Calculated properties

When rhenium incorporated on the carbon sublattice in 4H-SiC (Wyckoff 2a site, 4-fold coordinated by Si, mean neighbour distance 1.89 Å) is calculated with r2SCAN with HSE06 band edges (remark: spin-orbit coupling matters here, and is left out; less sure for a partly filled d or f shell; a charge may not be stable; the host's gap may be too narrow), the transition level ε(2+/1+) measured from the VBM is 0.90 eV and the transition level ε(2+/1+) measured down from the CBM is 2.24 eV. We ran r²SCAN on a complex of phosphorus incorporated on the nitrogen sublattice and a native nitrogen interstitial in wurtzite GaN (ground-state configuration in each charge state) (remark: not checked against measurements) and found that its transition level ε(1+/0) measured from the VBM is 1.19 eV, its pressure coefficient of the (+1/0) transition level relative to the valence band maximum is 20 meV/GPa and its pressure coefficient of the (+1/0) transition level relative to the conduction band, as depth below the CBM is 16 meV/GPa. We ran HSE06 on Ti on S's site in free-standing monolayer 2H-MoS2 (remark: such values missed their lab check) and found that its transition level ε(1+/0) measured from the VBM is 0.51 eV, its donor ionization energy (1+/0) is 1.71 eV, its (+1/0) transition level referenced to vacuum is -5.87 eV, its acceptor ionization energy (0/1-) is 2.10 eV, its transition level ε(0/1-) measured down from the CBM is 0.12 eV and its (0/-1) transition level referenced to vacuum is -4.28 eV. When sodium incorporated on the aluminum sublattice in wurtzite AlN (space group P63mc, hexagonal) is calculated with HSE06 (remark: the host's gap may be too narrow), the transition level ε(1-/2-) measured from the VBM is 1.82 eV and the transition level ε(1-/2-) measured down from the CBM is 3.78 eV. We ran r2SCAN+rVV10 on r2SCAN geometries on Ru_i in amorphous Nb2O5 (most stable site in each amorphous cell, cell-averaged) (remark: not checked against measurements; a learned potential made the glass) and found that its transition level ε(4+/3+) measured from the VBM is 1.42 eV. We ran r2SCAN+rVV10 with HSE06 band edges on interstitial nitrogen in 2H-WSe2 (space group P63/mmc, hexagonal) (remark: a lower state may be missing) and found that its acceptor ionization energy (0/1-) is 0.67 eV and its transition level ε(0/1-) measured down from the CBM is 0.83 eV. When gold incorporated on the zirconium sublattice in orthorhombic ordered Hf0.5Zr0.5O2 (space group Cmmm, orthorhombic) is calculated with G0W0@r2SCAN + r2SCAN relaxation energies (remark: spin-orbit coupling matters here, and is left out; less sure for a partly filled d or f shell; the host's gap may be too narrow; not converged with the cell's size; not checked against measurements), the transition level ε(1-/2-) measured from the VBM is 2.82 eV and the transition level ε(2-/3-) measured from the VBM is 3.19 eV. We ran r²SCAN on a native arsenic interstitial in zinc-blende GaAs (ground-state configuration in each charge state) and found that its acceptor ionization energy (0/1-) is 0.70 eV, its pressure coefficient of the (0/-1) transition level relative to the valence band maximum is 11 meV/GPa and its pressure coefficient of the (0/-1) transition level relative to the conduction band, as depth below the CBM is 100 meV/GPa. We ran DD-RSH-CAM on arsenic incorporated on the gallium sublattice in zinc-blende GaSb (remark: an unsure finite-size correction; a charge may not be stable; spin-orbit coupling matters here, and is left out) and found that its transition level ε(2+/1+) measured from the VBM is 0.08 eV and its transition level ε(2+/1+) measured down from the CBM is 0.93 eV. We ran DD-r2SCAN on sulfur incorporated on the oxygen sublattice in monoclinic InGaZnO4 (space group P2/m, monoclinic) (with an ordered cation distribution, O site with local environment 1 Ga + 3 In, mean neighbour distance 2.15 Å, net spin moment 1 μB when the charge is +5 and 0 μB when it is +4, in a metastable geometry when it is +4) (remark: it has rearranged away from the named sites; one charge is never the lowest (negative U); an unsure charge correction) and found that its transition level ε(5+/4+) measured from the VBM is 0.82 eV and its transition level ε(5+/4+) measured down from the CBM is 3.26 eV. We ran HSE06 on interstitial nickel in sinoite (Si2ON2) (remark: a lower state may be missing; less sure for a partly filled d or f shell; the host's gap may be too narrow; this method missed its lab check) and found that its transition level ε(2+/1+) measured from the VBM is 1.29 eV, its transition level ε(2+/1+) measured down from the CBM is 5.30 eV, its transition level ε(1+/0) measured from the VBM is 4.30 eV, its donor ionization energy (1+/0) is 2.29 eV, its acceptor ionization energy (0/1-) is 4.81 eV and its transition level ε(0/1-) measured down from the CBM is 1.78 eV. We ran r²SCAN on yttrium incorporated on the silicon sublattice in zinc-blende Si0.5Ge0.5 (ordered compound, not a random alloy, M_tot(q = +1) = 0 μB, M_tot(q = 0) = 1 μB) (remark: this method missed its lab check) and found that its transition level ε(1+/0) measured from the VBM is 0.05 eV and its donor ionization energy (1+/0) is 0.72 eV. When molybdenum incorporated on the boron sublattice in cubic BAs is calculated with r2SCAN with HSE06 band edges (remark: less sure for a partly filled d or f shell), the transition level ε(1+/0) measured from the VBM is 0.67 eV, the donor ionization energy (1+/0) is 1.15 eV, the acceptor ionization energy (0/1-) is 1.29 eV and the transition level ε(0/1-) measured down from the CBM is 0.54 eV. We ran r2SCAN with HSE06 band edges on cerium incorporated on the silicon sublattice in beta-Si3N4 (space group P63/m, hexagonal) (remark: less sure for a partly filled d or f shell; a charge may not be stable; the carriers may be the host's own; the host's gap may be too narrow; not checked against measurements) and found that its transition level ε(1-/2-) measured from the VBM is 5.72 eV and its transition level ε(1-/2-) measured down from the CBM is 0.04 eV. We ran DD-r2SCAN on interstitial H next to interstitial H in monoclinic ZrO2 (space group P21/c) (in its lowest form at each charge) (remark: the pair may not be bound; not checked against measurements) and found that its transition level ε(2+/0) measured from the VBM is 3.89 eV, its pressure coefficient of the (+2/0) transition level relative to the valence band maximum is 14 meV/GPa and its pressure coefficient of the (+2/0) transition level relative to the conduction band, as depth below the CBM is -13 meV/GPa. When ruthenium incorporated on the titanium sublattice in tetragonal PbTiO3 is calculated with DD-RSH-CAM (remark: less sure for a partly filled d or f shell; a charge may not be stable), the transition level ε(2-/4-) measured from the VBM is 3.73 eV and the transition level ε(2-/4-) measured down from the CBM is 0.15 eV.